Calculated properties

Within r²SCAN, Rh₅Ti₆W (Cmmm) is found to have an elastic constant C44 of 72.8 GPa, an elastic constant C55 of 71.7 GPa and an elastic constant C66 of 56.4 GPa.
Ca₄IrMg (C2/c) was studied in r²SCAN (remark: elastically unstable), where its elastic constant C44 equals 6.3 GPa, its elastic constant C55 equals 11.4 GPa, its elastic constant C66 equals -7.9 GPa, its elastic constant C15 equals 2.3 GPa, its elastic constant C25 equals 2.1 GPa and its elastic constant C35 equals -6.7 GPa.
Within r2SCAN+rVV10, Cl₉K₂Nb₃ (C2/m) is found to have an elastic constant C44 of -0.3 GPa, an elastic constant C55 of 9.2 GPa, an elastic constant C66 of 6.0 GPa, an elastic constant C15 of 2.6 GPa, an elastic constant C25 of -1.5 GPa and an elastic constant C35 of 1.0 GPa.
Within r2SCAN+rVV10, C₄H₂₀B₂₀Te₄ (P-1) is found to have an elastic constant C44 of 12.9 GPa, an elastic constant C55 of 9.4 GPa, an elastic constant C66 of 6.8 GPa, an elastic constant C14 of -2.3 GPa, an elastic constant C15 of -1.0 GPa and an elastic constant C16 of 1.6 GPa.